DFT results

Sc3CoIn (10-10) surface in P6_3/mmc, no. 194, 5.9 Å thick layer; r2SCAN+rVV10; near-Fermi-level density of states (DOS, window half-width ≈ 0.2 eV): 1.318 states/eV per atom
CaNiAsN in P4/nmm, no. 129; rVV10; near-Fermi-level density of states (DOS, window half-width ≈ 0.2 eV): 0.436 states/eV per atom
NbO2 in P-1, (010) surface, 8.6 Å film; r²SCAN; near-Fermi-level density of states (DOS, window half-width ≈ 0.2 eV): 0.154 states/eV per atom
CaLaRh4In2 in P-6m2, no. 187; PBEsol; near-Fermi-level density of states (DOS, window half-width ≈ 0.2 eV): 0.613 states/eV per atom; G_Hill: 36.09 GPa; Hill Young's modulus EH: 94.07 GPa; C11: 157.5 GPa; C12: 70.91 GPa; C13: 51.00 GPa
La8Ag2Al (110) surface in C2/m, no. 12, 4.9 Å thick layer; r2SCAN-L; near-Fermi-level density of states (DOS, window half-width ≈ 0.2 eV): 1.778 states/eV per atom
MgLu2Ge2 (100) surface in P4/mbm, no. 127, 14.1 Å thick layer; PBEsol; near-Fermi-level density of states (DOS, window half-width ≈ 0.2 eV): 0.366 states/eV per atom
Ru4Pt3 (110) surface in I4/mmm, no. 139, 5.7 Å thick layer; PBEsol; near-Fermi-level density of states (DOS, window half-width ≈ 0.2 eV): 1.118 states/eV per atom
Fe4Co3 (10-11) surface in R-3m, no. 166, 10.1 Å thick layer; BEEF-vdW; near-Fermi-level density of states (DOS, window half-width ≈ 0.2 eV): 0.719 states/eV per atom; DOS spin polarization near EF: -57.37 %; maximum spin magnetic moment on a single atom: 2.947 μB
NbMo in P4/nmm, no. 129; r2SCAN+SOC; near-Fermi-level density of states (DOS, window half-width ≈ 0.2 eV): 0.603 states/eV per atom
NiV2S4 in C2/m, no. 12; HSEsol; near-Fermi-level density of states (DOS, window half-width ≈ 0.2 eV): 0.364 states/eV per atom
CuAuO2 in P6_3/mmc, no. 194; r2SCAN+D4; near-Fermi-level density of states (DOS, window half-width ≈ 0.2 eV): 0.289 states/eV per atom; DOS spin polarization near EF: -1.01 %; maximum spin magnetic moment on a single atom: 0.900 μB
Zr2AuAg (110) surface in P4/mmm, no. 123, 8.6 Å thick layer; HSE06; near-Fermi-level density of states (DOS, window half-width ≈ 0.2 eV): 0.895 states/eV per atom
FePtCu2 in I-4m2, no. 119; r²SCAN; near-Fermi-level density of states (DOS, window half-width ≈ 0.2 eV): 0.578 states/eV per atom; Fermi velocity averaged over the Fermi surface: 3.420 10⁵ m/s; DOS spin polarization near EF: -58.89 %; maximum spin magnetic moment on a single atom: 3.346 μB
2H-VS2 in P6_3/mmc, no. 194, sheet, 3L; LDA; near-Fermi-level density of states (DOS, window half-width ≈ 0.2 eV): 0.993 states/eV per atom; maximum spin magnetic moment on a single atom: 0.001 μB
AgNiO2, (100) film, approximately 10 Å thick, indexed in the ordered unit cell, with S on the outermost O sites; PBEsol; near-Fermi-level density of states (DOS, window half-width ≈ 0.2 eV): 0.538 states/eV per atom; DOS spin polarization near EF: -36.95 %; maximum spin magnetic moment on a single atom: 0.409 μB
LaRhP (11-20) surface in P6_3/mmc, no. 194, 8.2 Å thick layer; MS1; near-Fermi-level density of states (DOS, window half-width ≈ 0.2 eV): 0.843 states/eV per atom